compound	system	theory	result
second intermediate in the aqueous cleavage of the Si-O bond of Si(OH)2F-OSiH3 (a cluster model of SiO2) by HF with H3O⁺	3 further explicit waters, etchant at 1 mol/L, its parts already together, associative path; at this point: adduct	B3LYP-D4/C-PCM	Si-O bond distance (bond to the leaving group) 1.863 Å
gaseous SiOCl2⁻	doublet, anion of: dichlorooxosilicon	ωB97X-D3(BJ)	Si–O interatomic distance 1.543 Å; silicon–chlorine distance (centre to ligand) 2.158 Å; ∠Cl–Si–Cl 100 deg; angle Cl-Si-O 115 deg
second transition state in the aqueous cleavage of the Si-O bond of Si(CH(CH3)2)(OH)2-OSiH3 (a cluster model of a low-k film or a silane's monolayer) by acid hydrolysis with H3O⁺	3 further explicit waters, etchant at 1 mol/L, associative path; at this point: Si-O breaks and H transfer	B3LYP-D4/C-PCM	Si-O bond distance (bond to the leaving group) 2.121 Å; imaginary-mode frequency νi (magnitude) 496 1/cm
the third transition state in the aqueous cleavage of the Si-O bond of Si(OSiH3)2F-OSiH3 (a cluster model of SiO2) by water (helped by F⁻)	3 further explicit waters, etchant at 1 mol/L, associative path; at this point: Si-O breaks and H transfer	B3LYP-D4/C-PCM	Si-O bond distance (bond to the leaving group) 1.938 Å; imaginary-mode frequency νi (magnitude) 100 1/cm
first transition state in the aqueous cleavage of the Si-O bond of Si(C2H5)(OH)2-OSiH3 (a cluster model of a low-k film or a silane's monolayer) by OH⁻	3 further explicit waters, etchant at 1 mol/L, associative path; at this point: Si-O forms	B3LYP-D4/C-PCM	Si-O bond distance (bond to the leaving group) 1.699 Å; imaginary-mode frequency νi (magnitude) 170 1/cm; incipient Si–O bond length 2.346 Å; angle θ between the incipient bond and the bond to the leaving group (LG) 173 deg
first reaction intermediate formed when NH3 breaks the Si-O bond of SiF3-OSi(OH)3 (a model cluster for SiO2) in water	3 further explicit waters, etchant at 1 mol/L, associative path; at this point: adduct	B3LYP-D4/C-PCM	Si-O bond distance (bond to the leaving group) 1.636 Å; length of the new Si-N bond 1.925 Å; bond angle between the newly attached and departing groups 89 deg
reactant-complex minimum on the gas-phase potential energy surface for Si(OCH3)3(CH2CH2CH3) + C6H5OH → Si(OCH3)2(OC6H5)(CH2CH2CH3) + CH3OH	singlet; second reactant: a molecular model of a phenolic hydroxyl; surface modeled: an oxidised carbon mask, or a resist	ωB97X-D3(BJ)	Si–O distance (bond broken in the reaction) 1.66 Å; Mayer bond order of the reaction's scissile Si–O bond 1.06; H–O distance (bond broken in the reaction) 0.98 Å; Mayer bond order of the reaction's scissile H–O bond 0.93; d(Si–O) for the bond formed by the reaction 3.58 Å; MBO of the Si–O bond that forms in the reaction 0.03
first transition state in the aqueous cleavage of the Si-O bond of Si(OH)3-OCH3 (a cluster model of deposited SiO2) by HF	3 further explicit waters, etchant at 1 mol/L, associative path; at this point: Si-F forms	B3LYP-D4/C-PCM	Si-O bond distance (bond to the leaving group) 1.667 Å; imaginary-mode frequency νi (magnitude) 186 1/cm; incipient Si–F bond length 2.211 Å; angle θ between the incipient bond and the bond to the leaving group (LG) 179 deg
first transition state in the aqueous cleavage of the Si-O bond of Si(OH)3-OHf(OH)3 (a cluster model of a silicate of Hf) by water	3 further explicit waters, in pure water, associative path; at this point: Si-O forms and H transfer	B3LYP-D4/C-PCM	Si-O bond distance (bond to the leaving group) 1.703 Å; imaginary-mode frequency νi (magnitude) 405 1/cm; incipient Si–O bond length 1.905 Å; angle θ between the incipient bond and the bond to the leaving group (LG) 85 deg
third intermediate in the aqueous cleavage of the Si-O bond of SiF3-OSiH3 (a cluster model of SiO2) by water (helped by NH4⁺)	3 further explicit waters, etchant at 1 mol/L, associative path; at this point: adduct	B3LYP-D4/C-PCM	Si-O bond distance (bond to the leaving group) 1.882 Å
the second transition state in the aqueous cleavage of the Si-O bond of Si(OH)F2-OSiH3 (a cluster model of SiO2) by H3PO4	3 further explicit waters, etchant at 1 mol/L, associative path; at this point: H transfer	B3LYP-D4/C-PCM	Si-O bond distance (bond to the leaving group) 1.827 Å; imaginary-mode frequency νi (magnitude) 344 1/cm
third transition state in the aqueous cleavage of the Si-O bond of SiF2-O in the ring SiF2O(SiH2O)2 (a cluster model of strained SiO2) by HF with H3O⁺	3 further explicit waters, etchant at 1 mol/L, its parts already together, associative path; at this point: Si-O breaks	B3LYP-D4/C-PCM	Si-O bond distance (bond to the leaving group) 2.137 Å; imaginary-mode frequency νi (magnitude) 114 1/cm
intermediate in the aqueous cleavage of the Si-O bond of Si(CH3)2-O in the ring Si(CH3)2O(SiH2O)2 (a cluster model of a low-k organosilicate) by OH⁻	3 further explicit waters, etchant at 1 mol/L, associative path; at this point: adduct	B3LYP-D4/C-PCM	Si-O bond distance (bond to the leaving group) 1.849 Å
third intermediate in the aqueous cleavage of the Si-O bond of SiF3-OB(OH)2 (a cluster model of borosilicate glass) by acid hydrolysis with H3O⁺	3 further explicit waters, etchant at 1 mol/L, associative path; at this point: adduct	B3LYP-D4/C-PCM	Si-O bond distance (bond to the leaving group) 1.875 Å
the fourth intermediate in the aqueous cleavage of the Si-O bond of SiF3-OSi(NH2)3 (a cluster model of silicon oxynitride) by HF	3 further explicit waters, etchant at 1 mol/L, associative path; at this point: adduct	B3LYP-D4/C-PCM	Si-O bond distance (bond to the leaving group) 2.014 Å
second transition state in the aqueous cleavage of the Si-O bond of SiF3-OSiH3 (a cluster model of SiO2) by water (helped by F⁻)	3 further explicit waters, etchant at 1 mol/L, associative path; at this point: Si-O forms	B3LYP-D4/C-PCM	Si-O bond distance (bond to the leaving group) 1.646 Å; imaginary-mode frequency νi (magnitude) 93 1/cm; incipient Si–O bond length 2.963 Å; angle θ between the incipient bond and the bond to the leaving group (LG) 177 deg
second intermediate in the aqueous cleavage of the Si-O bond of Si(OH)3-OSi(OH)3 (a cluster model of SiO2) by H2O2 (keeping its O-O bond)	3 further explicit waters, etchant at 1 mol/L, associative path; at this point: adduct	B3LYP-D4/C-PCM	Si-O bond distance (bond to the leaving group) 1.903 Å
intermediate in the aqueous cleavage of the Si-O bond of Si(OH)3-OSi(OH)3 (a cluster model of SiO2) by water (helped by NH3)	3 further explicit waters, etchant at 1 mol/L, associative path; at this point: adduct	B3LYP-D4/C-PCM	Si-O bond distance (bond to the leaving group) 1.679 Å
first transition state in the aqueous cleavage of the Si-O bond of Si(OSiH3)2(OH)-OSiH3 (a cluster model of SiO2) by F⁻ with NH4⁺	3 further explicit waters, etchant at 1 mol/L, its parts already together, associative path; at this point: Si-F forms	B3LYP-D4/C-PCM	Si-O bond distance (bond to the leaving group) 1.640 Å; imaginary-mode frequency νi (magnitude) 135 1/cm; incipient Si–F bond length 2.219 Å; angle θ between the incipient bond and the bond to the leaving group (LG) 81 deg
the fourth transition state in the aqueous cleavage of the Si-O bond of Si(NH2)3-OSiH3 (a cluster model of silicon oxynitride) by acid hydrolysis with H3O⁺	3 further explicit waters, etchant at 1 mol/L, associative path; at this point: 2 H transfers	B3LYP-D4/C-PCM	Si-O bond distance (bond to the leaving group) 1.922 Å; imaginary-mode frequency νi (magnitude) 790 1/cm
first transition state in the aqueous cleavage of the Si-O bond of Si(NHSiH3)(OSiH3)(OH)-OSiH3 (a cluster model of silicon oxynitride) by acid hydrolysis with H3O⁺	3 further explicit waters, etchant at 1 mol/L, associative path; at this point: Si-O forms	B3LYP-D4/C-PCM	Si-O bond distance (bond to the leaving group) 1.614 Å; imaginary-mode frequency νi (magnitude) 101 1/cm; incipient Si–O bond length 2.319 Å; angle θ between the incipient bond and the bond to the leaving group (LG) 83 deg
second transition state in the aqueous cleavage of the Si-O bond of SiF-O at a corner of the cage Si4O6, whose other corners bear H (a cluster model of SiO2) by H3PO4	3 further explicit waters, etchant at 1 mol/L, associative path; at this point: Si-O forms	B3LYP-D4/C-PCM	Si-O bond distance (bond to the leaving group) 1.693 Å; imaginary-mode frequency νi (magnitude) 58 1/cm; incipient Si–O bond length 3.108 Å; angle θ between the incipient bond and the bond to the leaving group (LG) 177 deg
the fourth intermediate in the aqueous cleavage of the Si-O bond of Si(NH2)2(OH)-OSiH3 (a cluster model of silicon oxynitride) by H3PO4	3 further explicit waters, etchant at 1 mol/L, associative path; at this point: adduct	B3LYP-D4/C-PCM	Si-O bond distance (bond to the leaving group) 1.881 Å
fourth intermediate in the aqueous cleavage of the Si-O bond of Si(OSiH3)2(OCH3)-OSiH3 (a cluster model of SiO2) by water	3 further explicit waters, in pure water, associative path; at this point: adduct	B3LYP-D4/C-PCM	Si-O bond distance (bond to the leaving group) 1.976 Å